First-principles data

Q: What does PBEsol give for neutral interstitial aluminum (Al_i) in intermetallic YNi2Al2 [#139] (30-atom cell, μ_i = μ_i(pure element))?
A: The formation energy E_f is 1.99 eV.

Q: What does r²SCAN give for a neutral Hf-on-Si antisite in HfNi9Si2 [P4/mmm] (48-atom cell, from the pure elements)?
A: The formation energy E_f is 0.25 eV.

Task: estimate the PBEsol result for a neutral magnesium vacancy (VMg) in magnesium scandium titanium sulfide MgScTiS4 [#74] (28-atom cell, μ_i = μ_i(pure element)).
Answer: formation energy E_f 1.81 eV

Task: estimate the PET-MAD-S 1.6 (machine-learned potential) result for a neutral scandium vacancy (VSc) in intermetallic Mg2Sc3Pd3 [#193] (32-atom cell, μ_i = μ_i(pure element)).
Answer: formation energy E_f 2.62 eV

Q: What does r²SCAN give for a neutral tungsten-on-niobium antisite defect (WNb) (site 2 of 3) in intermetallic Nb5W3 [#123] (supercell size: 32 atoms, chemical potential limit: Nb-rich)?
A: The formation energy E_f is -0.04 eV.

Task: estimate the PBEsol result for a neutral tantalum vacancy (VTa) (site 2 of 4) in C2 N3 Ta4 W1 [#156] (40-atom cell, μ_i = μ_i(pure element)).
Answer: formation energy E_f 4.38 eV

Q: What does N12 give for a neutral molybdenum vacancy (VMo) in intermetallic Sc2MoGa5 [#107] (32-atom cell, μ_i = μ_i(pure element)) (remark: doubtful: it includes the strain energy of another functional's geometry)?
A: The formation energy E_f is 1.47 eV.

Task: estimate the r2SCAN+SOC result for a neutral La vacancy in LaAgGa6 [P4/mmm] (32-atom cell, from the pure elements) (remark: doubtful: it includes the strain energy of another functional's geometry).
Answer: formation energy E_f 3.83 eV

Q: What does HSE06 give for a neutral Cu interstitial in BeHgZn2Te4 [I-4] (32-atom cell, from the pure elements) (remark: doubtful: it includes the strain energy of another functional's geometry)?
A: The formation energy E_f is 2.15 eV.

Q: What does r²SCAN give for a neutral yttrium vacancy (VY) in intermetallic YPtZnAl2 [#107] (25-atom cell, μ_i = μ_i(pure element))?
A: The formation energy E_f is 4.11 eV.

Task: estimate the PBEsol result for a neutral lanthanum vacancy (VLa) in strontium lanthanum manganese oxide Sr2LaMn2O7 [#107] (48-atom cell, μ_i = μ_i(pure element)) (remark: doubtful: two programs disagree under PBEsol).
Answer: formation energy E_f 7.15 eV

Task: estimate the r²SCAN result for a neutral antimony-on-aluminum antisite defect (SbAl) (next to 4 Sb) in Al5 P1 Sb4 [#82] (40-atom cell, μ_i = μ_i(pure element)).
Answer: formation energy E_f 2.16 eV

Task: estimate the PET-OMat-S (machine-learned potential) result for a neutral tin vacancy (VSn) (site 2 of 2) in Pb3 S4 Se1 Sn2 [#44] (30-atom cell, μ_i = μ_i(pure element)).
Answer: formation energy E_f 1.07 eV

Q: What does LDA give for a neutral tellurium vacancy (VTe) in cadmium mercury telluride CdHgTe2 [#152] (36-atom cell, μ_i = μ_i(pure element)) (remark: doubtful: it includes the strain energy of another functional's geometry)?
A: The formation energy E_f is 1.39 eV.

Task: estimate the r2SCAN+D3(BJ) result for a neutral silicon vacancy (VSi) (5-fold site) in calcium copper silicide CaCu4Si3 [#123] (32-atom cell, μ_i = μ_i(pure element)).
Answer: formation energy E_f 2.12 eV

Q: What does MS-B86bl give for a neutral bismuth vacancy (VBi) in molybdenum bismuth fluoride MoBiF6 [#148] (32-atom cell, μ_i = μ_i(pure element)) (remark: doubtful: it includes the strain energy of another functional's geometry)?
A: The formation energy E_f is 0.96 eV.

Q: What does HSE06 give for a neutral Si-on-Ni antisite in CoNi3Si4 [R3] (32-atom cell, from the pure elements) (remark: doubtful: it includes the strain energy of another functional's geometry)?
A: The formation energy E_f is 4.57 eV.

Task: estimate the PBEsol result for a neutral zinc vacancy (VZn) (site 2 of 3) in intermetallic CaAg2Zn9 [#12] (36-atom cell, μ_i = μ_i(pure element)).
Answer: formation energy E_f 0.78 eV

Task: estimate the HSE06 result for a neutral N vacancy (site 4 of 4) in Y6ScGaN8 [R-3m] (48-atom cell, from the pure elements) (remark: doubtful: it includes the strain energy of another functional's geometry).
Answer: formation energy E_f 3.71 eV

Q: What does r²SCAN give for a neutral nitrogen vacancy (VN) (3-fold site) in strontium magnesium tungsten nitride SrMg2WN4 [#31] (32-atom cell, μ_i = μ_i(pure element)) (remark: doubtful: a label or description may not fit the structure that was computed)?
A: The formation energy E_f is 3.97 eV.

Q: What does PBEsol give for a neutral Ru vacancy (next to 2 Rh and 10 Ru) in Ru5Rh [R32] (24-atom cell, Ru-rich)?
A: The formation energy E_f is 2.77 eV.

Task: estimate the r²SCAN result for a neutral osmium-on-iron antisite defect (OsFe) in double perovskite Ca2FeOsO6 (40-atom cell, μ_i = μ_i(pure element)) (remark: doubtful).
Answer: formation energy E_f 1.91 eV

Q: What does r²SCAN give for a neutral niobium-on-gallium antisite defect (NbGa) in gallium niobate (GaNbO4) [#109] (36-atom cell, μ_i = μ_i(pure element))?
A: The formation energy E_f is -1.49 eV.

Q: What does MS-B86bl give for a neutral Au-on-Te antisite defect in Au2AgAlTe4 [I-42m] (32-atom simulation cell, with respect to the elemental phases) (remark: doubtful: it includes the strain energy of another functional's geometry)?
A: The formation energy E_f is 1.42 eV.